Simulation summary

Task: estimate the r2SCAN result for the (110) surface of chalcopyrite ZnGeAs2 (space group I-42d) (10.2 Å film).
Answer: ionization potential (IP) 5.20 eV